Calculated properties

Crystal, Space group, Case, Theory, Result
Sr₃HfTiO₇, No. 107, under biaxial strain of +2.25% in the (110) plane, SevenNet-0 (machine-learned potential), strain energy 10.62 meV atom⁻¹; average in-plane stress (tensile positive) 5.183 GPa
Pb3CdSe4, P4/mmm, -3% uniaxial strain along [110], GFN1-xTB (tight binding), strain energy 16.66 meV atom⁻¹; uniaxial tensile stress (negative in compression) -7.189 GPa
In₂ZnN, No. 63, +3% axial strain in the [100] direction, MACE-MPA-0 (machine-learned potential), strain energy 1.843 meV atom⁻¹; uniaxial tensile stress (negative in compression) 1.037 GPa
Tl2VSCl5, I4mm, +2% biaxial strain in the (001) plane, DFT-PBEsol, strain energy 1.223 meV atom⁻¹; average in-plane stress (tensile positive) 0.432 GPa
1T-titanium(IV) sulfide, No. 164, +1% axial strain in the [0001] direction, r2SCAN+D3(BJ), strain energy 0.071 meV atom⁻¹; uniaxial tensile stress (negative in compression) 0.415 GPa
Sn₄Ge₁₀SiC, No. 1, under biaxial strain of -0.75% in the (001) plane, DFT-r2SCAN, strain energy 1.217 meV atom⁻¹; average in-plane stress (tensile positive) -1.033 GPa
Ag₃Sn, No. 194, under biaxial strain of +1.6% in the (101̄0) plane, DFT-r2SCAN, strain energy 2.824 meV atom⁻¹; average in-plane stress (tensile positive) 1.523 GPa
Ni2MnSb, Pm-3m, "-3.6% biaxial strain in the (001) plane, other dimensions held", MACE-MPA-0 (machine-learned potential), strain energy 34.76 meV atom⁻¹; average in-plane stress (tensile positive) -11.61 GPa